Calculated properties

| Crystal | Space group | System | Method | Remark | Result |
|---|---|---|---|---|---|
| m-HfO2 | - | In_Hf–Ti_Hf pair, charge state 0, total spin 1/2, approximate point group C1 | r²SCAN on HSE06 geometries | a lower, rearranged state exists | summed spin population Σρ(Hf) -0.02 electrons; summed spin population Σρ(In) 0.00 electrons; summed spin population Σρ(O) 1.06 electrons; summed spin population Σρ(Ti) -0.04 electrons |
| HfZrO4 | Pc | Mg_Hf–Sr_Hf pair, polar orthorhombic, layer-by-layer Hf/Zr ordering on (001), defect charge -1, total spin 1/2, defect point group ≈ C1 | PBEsol on HSE06 geometries | this charge is never the stable one | summed spin population Σρ(Hf) 0.00 electrons; summed spin population Σρ(Mg) 0.00 electrons; summed spin population Σρ(O) 1.00 electrons; summed spin population Σρ(Sr) 0.01 electrons; summed spin population Σρ(Zr) -0.01 electrons |